First-principles data

According to ωB97X-D3(BJ), the product complex of the gas-phase protolysis YCp3 + HCOOH → Y(HCOO)Cp2 + CpH (singlet) has a H–C distance (bond formed in the reaction) of 1.10 angstrom and a Mayer bond order of the H–C bond formed in the reaction of 0.90. According to ωB97X-D3(BJ), the transition state of the gas-phase protolysis Pt(CH3)2(cod) + PH3 → Pt(CH3)(PH2)(cod) + CH4 (singlet path, step 1 of 2; cod: 1,5-cyclooctadiene) has a H–C distance (bond formed in the reaction) of 2.55 angstrom and a Mayer bond order of the H–C bond formed in the reaction of 0.00. According to ωB97X-D3(BJ), the transition state of the gas-phase protolysis GaH2(CH3) + H2 → GaH3 + CH4 (singlet path) has a forming H–C bond length of 1.50 angstrom and a MBO of the forming H–C bond of 0.30. According to ωB97X-D3(BJ), the transition state of the gas-phase protolysis Ir(EtCp)(CO)2 + HCOOH → Ir(HCOO)(CO)2 + EtCpH (singlet path; EtCpH: 1-ethylcyclopentadiene) has a forming H–C bond length of 1.45 angstrom and a MBO of the forming H–C bond of 0.42. According to ωB97X-D3(BJ), the transition state of the gas-phase protolysis Ti(N(CH3)2)3Cp + HCOOH → Ti(N(CH3)2)3(HCOO) + CpH (reaction path with 2S+1 = 1) has a forming H–C bond length of 1.41 angstrom and a MBO of the forming H–C bond of 0.46. At the ωB97X-D3(BJ) level, the reactant complex of the gas-phase protolysis Al(CH3CH(CH3)O)(CH3)2 + CH3OH → Al(CH3CH(CH3)O)(CH3O)(CH3) + CH4 (2S+1 = 1) shows a H–C distance (bond formed in the reaction) of 3.56 angstrom and a Mayer bond order of the H–C bond formed in the reaction of 0.00.